Calculated properties

Formula; Case; Method; Remark; Nitridation energy of the stoichiometric interface (relative to N2 at 0 K, uncorrected) [eV per N added]
short-circuited TiN(111)/wz-AlN(0001)/TiN(111) heterostructure with each electrode terminated by its Ti plane; 8 cation planes thick, rock-salt TiN strained to fit the film, abrupt single-domain model, with 1 N added for each outermost cation at its top interface, polarized away from the top interface; PBEsol with a finer k-mesh on r2SCAN+rVV10 geometries; "not checked against measurements; an electrode reconstructed; includes any change in the interface's reconstruction"; -0.29